Calculated properties

Crystal, Functional, Remark, Thermochemical threshold energy at 0 K [eV]
"dissociative (e,2e) reaction of gas-phase GeH3(CF3) leading to neutral GeH2(CF3) and the H⁺ ion", B2GP-PLYP-D3(BJ)//ωB97X-D3(BJ), not checked against measurements, 17.14